| crystal | space group | case | theory | remark | result | expt. |
|---|---|---|---|---|---|---|
| ZrTaNb4N6 | P3m1, No. 156 | - | GGA-PBE | - | density of electronic states g(E) within roughly 0.4 eV on either side of the Fermi level 0.451 states/eV per atom | - |
| cobalt digermanide | Cmce, No. 64 | - | r²SCAN | - | density of electronic states g(E) within roughly 0.4 eV on either side of the Fermi level 0.386 states/eV per atom | - |
| cubic palladium diselenide | - | - | optB86b-vdW | - | density of electronic states g(E) within roughly 0.4 eV on either side of the Fermi level 0.584 states/eV per atom | - |
| AgCuAs2S2 | Pmn21, No. 31 | - | GGA-PBEsol | - | density of electronic states g(E) within roughly 0.4 eV on either side of the Fermi level 0.099 states/eV per atom | - |
| Ta3AlC2 MAX phase | - | under uniaxial strain of +1.5% in the [0001] direction | LDA | - | density of electronic states g(E) within roughly 0.4 eV on either side of the Fermi level 0.186 states/eV per atom; strain energy 2.963 meV per atom; σ (uniaxial, tension positive) 4.976 GPa | - |
| simple cubic silicon | - | - | r²SCAN | doubtful | density of electronic states g(E) within roughly 0.4 eV on either side of the Fermi level 0.417 states/eV per atom | - |
| CdSnCuO3 | Pmm2, No. 25 | - | GGA-PBE | - | density of electronic states g(E) within roughly 0.4 eV on either side of the Fermi level 0.202 states/eV per atom | - |
| Fe3Co4PtPd4 | Pmm2, No. 25 | - | vdW-DF-C09 | - | density of electronic states g(E) within roughly 0.4 eV on either side of the Fermi level 0.844 states/eV per atom; spin polarization ratio near the Fermi energy -57.19 %; max. atomic spin moment ms 2.934 Bohr magnetons | - |
| Mn3AgN | P-4m2, No. 115 | (001)-plane biaxial strain: +2%, cell clamped out of plane | GGA-PBEsol | - | density of electronic states g(E) within roughly 0.4 eV on either side of the Fermi level 0.840 states/eV per atom; max. atomic spin moment ms 3.074 Bohr magnetons; mean in-plane stress σ∥ (positive = tensile) 5.834 GPa | unstrained Mn3AgN (Pm-3m): ordered moment = 3.1 μB (for Mn) |
| Zr2Ti2Pt3Si5 | C2 | on the lattice of Zr2Ti2Ge3Si5 | GGA-PBE | - | density of electronic states g(E) within roughly 0.4 eV on either side of the Fermi level 0.677 states/eV per atom | - |
| Ru3Cu2NiAl6 | Cmmm | - | LAK | - | density of electronic states g(E) within roughly 0.4 eV on either side of the Fermi level 0.248 states/eV per atom | - |
| TaNbP2 | P3m1 | - | GGA-PBEsol | - | density of electronic states g(E) within roughly 0.4 eV on either side of the Fermi level 0.549 states/eV per atom | - |
| Ba2LaCu3O6 | P4/mmm | - | GGA-PBEsol | doubtful | density of electronic states g(E) within roughly 0.4 eV on either side of the Fermi level 0.273 states/eV per atom | - |
| TaWMo2Se8 | P-6m2 | -2.4% biaxial strain in the (0001) plane, other dimensions held | GFN1-xTB (tight binding) | - | density of electronic states g(E) within roughly 0.4 eV on either side of the Fermi level 0.303 states/eV per atom; strain energy 12.56 meV per atom; mean in-plane stress σ∥ (positive = tensile) -4.461 GPa | - |
| Ge2V2Te5 | P-3m1 | P-3m1 order with 29% unlike pairs | vdW-DF-C09 | doubtful | density of electronic states g(E) within roughly 0.4 eV on either side of the Fermi level 0.704 states/eV per atom; spin polarization ratio near the Fermi energy 92.58 % | - |
| Ga5BN4Sb2 | P3m1, No. 156 | - | LDA | - | density of electronic states g(E) within roughly 0.4 eV on either side of the Fermi level 0.128 states/eV per atom | - |